interstitial B at the (101) twin boundary in C54 TiSi2, one solute atom per 0.80 nm², with a the shortest axis and c the longest
functional: RPBE
remark: not checked against measurements
segregation energy from an interstitial site in bulk TiSi2 (negative if bound) (most stable site): 0.18 eV